DFT results

[r2SCAN] low-density amorphous InGaZnO4 (5.24 g/cm³), In atom (bonded to 6 O; 2.88 Å from the defect) at interstitial H (charge -1; as a hydroxyl; nearest metals Ga at 2.4 Å, Zn at 2.8 Å, In at 2.9 Å, Ga at 3.0 Å and Ga at 3.2 Å) (remark: such values missed their lab check, which had only other elements; a learned potential made the glass; it may ionize in a larger cell; metals trap two of the electrons, and in HSE06 such forms are almost never as stable as charge +1; includes a lasting rearrangement of the glass): C_Q(¹¹⁵In) = 247 MHz, electric field gradient asymmetry parameter = 0.59